DFT results

Crystal & Case & Method & Remark & Ground-state partial charge on Rh from Bader analysis [e] & Atoms-in-molecules (AIM) charge on Rh with the core vacancy present and its charge counted [e] & max–min spread in initial-state Rh 3d5/2 chemical shifts among like atoms [eV] \\
\hline
bare Rh(111) & surface Rh atom (bonded to 9 Rh, and to Cl and Nb of the adsorbate; 0.1 Å above the adsorbate-free surface's top heavy atom; one of 2 alike) beside reacted NbCl5 (split into Cl4Nb (on Rh) and Cl (on Rh)), coverage 1.01 per nm² & r²SCAN on r²SCAN+rVV10 geometries & other products may be lower & -0.03 & -0.13 & 0.06 \\